First-principles data

silver lead rhodium fluoride (AgPbRhF6) (P4_2nm, tetragonal) was studied in DFT-r2SCAN, where its mean atomic volume equals 16.3 Å3/atom.

strontium palladium copper phosphide (Sr2Pd4CuP3) (P-4m2, tetragonal) was studied in DFT-r2SCAN, where its dip position in the reflection spectrum equals 680 nm and its reflectivity at the dip equals 46 %.

strontium aluminum silicide (Sr5Al5Si) (P-6m2, hexagonal) was studied in DFT-r2SCAN, where its unscreened Drude plasma frequency ħω_p equals 2.46 eV, its lowest principal unscreened plasma frequency equals 2.34 eV, its lowest plasmon energy equals 11.48 eV, its solar absorptivity of the opaque material equals 47 %, its visible light transmittance of a 10 nm film equals 24 % and its width of the hyperbolic region equals 0.00 eV.

Within r²SCAN+U, lead plutonium oxide (PbPuO4) (Pbcm, orthorhombic) is found to have a distance to the convex hull of 112 meV atom⁻¹ and a density of 9.59 g/cc.